Simulation summary

Formula	System	Theory	Remark	Shift on doping of the fourth-lowest level into which the valence band edge splits [eV]	Spectral weight of the fourth-lowest level into which the valence band edge splits [%]
diamond-structure Ge (Fd-3m) in which O replaces 0.781% of the atoms (N_O = 3.4×10²⁰ cm⁻³)	periodic array of neutral dopants, at the undoped r2SCAN lattice, site symmetry mm2, no spin-orbit coupling, conduction band edge taken at L	LAK on r²SCAN geometries	not checked against measurements; another form is close in energy, and other methods may prefer it; its carriers are neither clearly free nor bound	0.431	11